First-principles data

Sr2MgOsSi2 [P4/nmm]; PBEsol; ΔH_f: -0.40 eV per atom